{"compound": "RaAs2O6", "space_group": "No. 162", "method": "r2SCAN", "harmonic mean of the directional hole effective masses [m_0]": 2.234}
{"compound": "cubic ScF3", "method": "HSE06", "remark": "doubtful", "harmonic mean of the directional hole effective masses [m_0]": 3.276}
{"compound": "NaLi2Ba3SbBi2", "space_group": "No. 38", "method": "HSE06", "harmonic mean of the directional hole effective masses [m_0]": 0.220, "excess enthalpy over a mechanical mixture of P-62m Na3Ba3SbBi2 and P-62m Li3Ba3SbBi2 [meV atom⁻¹]": -0.707}
{"compound": "Ca2C3", "space_group": "Pnnm", "method": "TASK", "harmonic mean of the directional hole effective masses [m_0]": 1.329}
{"compound": "ScSbS3", "space_group": "P21/m", "system": "sheet, 2 layers", "method": "r2SCAN+D3(BJ)", "harmonic mean of the directional hole effective masses [m_0]": 0.679}
{"compound": "CdAl4SbAsP2Se", "space_group": "No. 6", "method": "PBEsol", "harmonic mean of the directional hole effective masses [m_0]": 0.306, "excess enthalpy over a mechanical mixture of Pm CdAl4SbAs3Se and Pm CdAl4SbP3Se [meV atom⁻¹]": -0.221}
{"compound": "CsRbAuP", "space_group": "No. 40", "method": "BLYP", "harmonic mean of the directional hole effective masses [m_0]": 1.227}
{"compound": "KZrO3", "space_group": "C2/m", "method": "PBEsol", "remark": "doubtful: two programs disagree under PBEsol", "harmonic mean of the directional hole effective masses [m_0]": 2.693}